Q: What does rev-vdW-DF2//r²SCAN+rVV10 give for the reaction HfCpCl3 → Hf(C5H5)Cl2* + Cl* (HfCpCl3 = trichloro(cyclopentadienyl)hafnium) at a full inhibitor layer of aniline (bound by aniline → C6H6N* + ½ H2; 2.0 per nm²), less one molecule per cell, on W(110) (clean surface) (surface cell area 1.48 nm²) (remark: not checked against measurements)?
A: The energy of the adsorbed products relative to the separated reactants is -2.46 eV.

Q: What does r²SCAN+rVV10 give for Cl on N's site in free-standing monolayer h-BN (remark: depends on the cell's size; a lower bound, as the guest's own compounds aren't counted; not checked against measurements)?
A: The neutral dopant formation energy in B-rich conditions with Cl2(g) as the Cl reference is 1.91 eV and the neutral dopant formation energy in N-rich conditions with Cl2(g) as the Cl reference is 4.60 eV.

Task: estimate the HSE06 result for C on O's site next to C on O's site in β-Ga2O3 in C2/m (in its lowest form at each charge) (remark: not checked against measurements).
Answer: defect relaxation volume in charge state +2 at EF = E_VBM 8.9 Å³, relaxation volume ΔV_rel of the +2 charge state, Fermi energy at the conduction band edge 23.7 Å³, gradient of formation energy against tensile biaxial strain, (001) plane, charge +2, p-type limit (EF at VBM) -59 meV/% and slope of defect formation energy vs. tensile strain, uniaxial stress along [100], charge +2, Fermi level at the valence band edge 57 meV/%

Q: What does r²SCAN+rVV10 give for single Al atom on freestanding graphene with an alternating N/O-substituted divacancy of 4 rim atoms (at its landing site) (remark: this method missed its lab check)?
A: The distance from the sheet's mid-plane is 0.65 Å.

Task: estimate the PBEsol result for rock salt Zn0.67Mg0.33O with uncompensated vacancies on 6.25% of the O sites (stress-free, one quasi-random Zn32Mg16O45 cell) (remark: not checked against measurements).
Answer: a-axis lattice parameter 4.238 Å

Task: estimate the rev-vdW-DF2 result for BH2OC(CH3)(CHC(CH3)(O)) on the (211) surface of iridium (remark: a bond is so stretched that an adsorbate may be little more than its pieces; some starts fell apart, so it may be short-lived).
Answer: shortest B-Ir distance (adsorbate B, surface Ir) 2.09 Å, shortest H-Ir distance (adsorbate H, surface Ir) 1.64 Å, shortest C-Ir distance (adsorbate C, surface Ir) 2.13 Å, shortest O-Ir distance (adsorbate O, surface Ir) 2.07 Å, intramolecular B–H bond length of the adsorbed species 1.21 Å and intramolecular B–O bond length of the adsorbed species 1.37 Å

Q: What does DD-RSH-CAM give for the point defect C(i) in rutile TiO2 (remark: a lower state may be missing; this method missed its lab check)?
A: The ε(+4/+3) − Ev is 3.16 eV and the Ec − ε(+4/+3) is 0.92 eV.

Q: What does HSE06 on r²SCAN geometries give for an O atom (bonded to 2 Ga and 1 Zn; 3.93 Å from the defect) at interstitial H (charge -1; as H on metal; nearest metals In at 1.8 Å, In at 2.8 Å, Ga at 3.0 Å, Zn at 3.2 Å and In at 3.3 Å) in low-density non-crystalline InGaZnO4 (mass density 5.24 g/cm³) (remark: such values missed their lab check; a learned potential made the glass; usually not the lowest form at this charge; includes a lasting rearrangement of the glass)?
A: The C_Q(¹⁷O) is 5.46 MHz.

Q: What does RPBE//rev-vdW-DF2 give for Al(C2H5)I(ads) → Al(C2H5)(ads) + I(ads) on Al-terminated θ-phase CuAl2(001) (remark: this method puts whole depositions too far uphill)?
A: The ΔEr (each adsorbed species calculated separately) is 0.18 eV.

Q: What does PBEsol on HSE06 geometries give for the P(Si)–V(N) complex in beta-Si3N4 (charge -1, spin 1/2, on the N site with 3 Si at a mean 1.74 Å, about C1 symmetry, nucleus: Si with 4 N at 1.73 to 1.74 Å, 3.14 Å from the atom with the most spin) (remark: this charge is never the stable one; the isotropic part lacks core polarization)?
A: The isotropic hyperfine interaction with the ²⁹Si nucleus is -40.5 MHz and the A_dip(²⁹Si) (A∥ = A_iso + 2A_dip) is -1.88 MHz.

Q: What does r2SCAN give for the Ge(Zr)–V(O) complex in monoclinic ZrO2 in P21/c, No. 14 (charge 0, on the O site with 3 Zr at 2.05 to 2.16 Å, atom: Ge with 3 O at 1.90 to 2.03 Å, part of the defect)?
A: The ground-state q_Bader(Ge) is 1.36 e.

Task: estimate the r²SCAN + T-matrix and Boltzmann transport result for the point defect Nb(Ga) in ZB GaAs (neutral defect with 2 unpaired electrons, concentration 1 × 10²⁰ cm⁻³) (remark: this method missed its lab check; leaves out scattering by the defect's spin or reorientation).
Answer: relative reduction in κph (300 K) 26 % and thermal resistivity increment ΔW (300 K) 8.4 m K/kW

Task: estimate the r²SCAN+rVV10//rev-vdW-DF2 result for the reaction cyclo[CH2CH2CH2CHCHCH]* → chd* + H* on Ni(111) (chd: 1,3-cyclohexadiene) (remark: the same calculation in rev-vdW-DF2 missed its lab check).
Answer: forward barrier Ea,fwd, referenced to the adsorbed reactant 0.59 eV

Q: What does harmonic transition-state theory on r²SCAN+rVV10//rev-vdW-DF2 give for the reaction AlH* → Al* + H* on Cu(111) (remark: the same calculation in rev-vdW-DF2 missed its lab check on barriers)?
A: The log₁₀ of the forward rate constant kf (s⁻¹) at 200 °C is 7.3, the log₁₀ of the forward rate constant kf (s⁻¹) at 300 °C is 8.3, the log₁₀ of the forward rate constant kf (s⁻¹) at 400 °C is 9.0 and the log₁₀(k_−1/s⁻¹), reverse step, per site with θ = 1 for each reacting adsorbate, T = 300 °C is 10.4.

Task: estimate the HSE06 result for O vacancy near the amorphous HfO2/amorphous InGa3Zn2O8 interface (6.3 Å into the amorphous InGa3Zn2O8 from interface 1, total charge +1, reaction: H in the O vacancy → the vacancy + H on a nearby anion) (remark: one path at one site in one model; not checked against measurements).
Answer: energy barrier from the initial state to the transition state 1.13 eV

Task: estimate the r²SCAN+rVV10 result for a single Rh adatom on α-cristobalite SiO2(101) with 2.4 OSiMe3 and 2.4 OH per nm² (unreacted with the surface) (remark: this method missed its lab check; an atom lies within the surface; rests on an intact structure that is metastable against reacting with the surface).
Answer: binding energy relative to the free atom (positive = bound) 1.76 eV

Task: estimate the r2SCAN result for a Ga atom (bonded to 4 O; to 5 O without the defect; 3.38 Å from the defect) at an O vacancy holding two H (charge 0; as two H on metals; the missing O was bonded to 2 Ga and 1 Zn; nearest metals Ga at 1.8 Å, Zn at 2.0 Å, Zn at 2.5 Å, Zn at 2.6 Å and Zn at 3.5 Å) in amorphous Ga-Zn-O with Ga:Zn = 1:2 (remark: such values missed their lab check; a learned potential made the glass; includes a lasting rearrangement of the glass).
Answer: ⁷¹Ga quadrupole coupling C_Q (eQV_zz/h) -6.3 MHz and η (EFG) 0.72

Q: What does r2SCAN give for an Mo atom occupying an W site in amorphous W2N (average over sites) (remark: not checked against measurements; a learned potential made the glass)?
A: The energy of substitution with Mo and W chemical potentials taken from the bulk elements is -0.17 eV.

Q: What does r²SCAN ΔSCF on HSE06 geometries give for an O atom (bonded to 2 Si at 1.63 to 1.66 Å with an angle of 130°; 3.4 Å from the defect's centre; 0.8 Å into the amorphous SiO2 from the interface) at a Si dangling bond (backed by three Si) (charge 0; spin moment 1 μB; 0.9 Å into the Si from the interface) in a stack of model 3 of the SiO2/Si(001) interface (remark: atoms' shifts narrowly missed their lab check; one small model of the interface; the mean of any spin-split line)?
A: The ΔEB(O 1s) relative to the same atom in the defect-free system is 0.00 eV.

Task: estimate the CCSD(T)//ωB97X-D3(BJ) result for the gas-phase dissociative ionization e⁻ + ReI3 → ReI2 + I⁺ + 2 e⁻ (remark: not checked against measurements; includes a large, rough spin-orbit shift).
Answer: 0 K thermochemical threshold energy 12.27 eV

Task: estimate the PBE0-D3(BJ)//ωB97X-D3(BJ) result for the dissociation of YCl3(CO) into YCl2(CO) and Cl in the gas phase (remark: not checked against measurements).
Answer: BDE at 0 K 4.85 eV

Q: What does r2SCAN give for vacancy-assisted Na migration in hexagonal TaSi2 in P6222, No. 180 (occupying the Si lattice site, associated with a missing Si atom) (remark: not checked against measurements; activation energies built on it missed their lab check)?
A: The migration barrier Em (∥ [001]) is 1.54 eV, the upper bound on the migration barrier for three-dimensional diffusion is 1.70 eV and the highest saddle-point energy for solute jumps, relative to the most stable solute–vacancy pair is 0.09 eV.

Task: estimate the r²SCAN+rVV10 result for a shorted capacitor of polar (Pca21) Hf0.5Zr0.5O2 (111) between Ru(0001) electrodes (6 cation planes thick, ordered alloy, hcp Ru strained to fit the film, abrupt single-domain model, polarization counted from cubic fluorite, with 1/2 O removed and 1/2 F added for each outermost cation at its top interface, polarized toward the top interface, at the interface that the polarization points away from) (remark: not checked against measurements).
Answer: area-normalised count of contacts from film hafnium to electrode ruthenium 15.5 per nm², minimum d(Hf–Ru) across the interface (film Hf, electrode Ru) 2.99 Å and mean separation of film Hf and electrode Ru atoms in contact across the interface 3.42 Å

Q: What does r²SCAN+rVV10 give for Hf(OiPr)4 adsorbed on bare β-Mo2N(001) (adsorbed without dissociation, 0.69/nm²) (remark: the surface is metastable, as it has a lower form)?
A: The total Bader charge summed over the adsorbate atoms, net of nuclear charge is -0.81 e and the work function change upon adsorption is -1.37 eV.